DFT results

Within rev-vdW-DF2, selenium trioxide (space group Cmcm, #63) (under 1 GPa pressure) (remark: doubtful) is found to have an orientationally averaged effective hole mass (harmonic average) of 2.659 m_e.

CdZn6S7 (space group R3m, #160) was studied in BEEF-vdW, where its orientationally averaged effective hole mass (harmonic average) equals 0.625 m_e.

Mg2SiS4 (space group P-3m1) (-2% uniaxial strain along [11-20]) was studied in SCAN+rVV10, where its orientationally averaged effective hole mass (harmonic average) equals 1.193 m_e.

Within MS2, lead metasilicate (space group Pm-3m, #221) is found to have an orientationally averaged effective hole mass (harmonic average) of 0.463 m_e.

CN (space group Pnnm, #58) was studied in TASK, where its orientationally averaged effective hole mass (harmonic average) equals 0.523 m_e.

Within HSE06+D3, C6H4BBrO2 (space group C2/c, #15) (-0.75% equibiaxial strain in (001)) (remark: doubtful) is found to have an orientationally averaged effective hole mass (harmonic average) of 2.869 m_e.

Al2TeS4 (space group C2/m) (+3% shear strain between [010] and [100]) was studied in GLLB-SC, where its orientationally averaged effective hole mass (harmonic average) equals 1.129 m_e.

Rb2TeSeS4 (space group P1, #1) (uniaxial strain ∥ [001]: -1.2%) was studied in r2SCAN+D3(BJ)-ATM (remark: doubtful), where its orientationally averaged effective hole mass (harmonic average) equals 1.487 m_e.

C6H14N2Te10 (space group P-1) was studied in HSE06+D3(BJ) (remark: doubtful), where its orientationally averaged effective hole mass (harmonic average) equals 1.351 m_e.

NaIn2GaI4 (space group P2/m, #10) was studied in GAM (remark: doubtful), where its orientationally averaged effective hole mass (harmonic average) equals 0.389 m_e.

NaScSn2O6 (space group R3, #146) was studied in DFT (r2SCAN) (remark: doubtful), where its orientationally averaged effective hole mass (harmonic average) equals 3.397 m_e.

Within DFT (r2SCAN), KAgO2 (space group Pmmm, #47) (-1% equibiaxial strain in (001)) is found to have an orientationally averaged effective hole mass (harmonic average) of 1.699 m_e, an E_strained − E_unstrained of 1.573 meV atom⁻¹ and a ⟨σ∥⟩ (tension positive) of -1.402 GPa.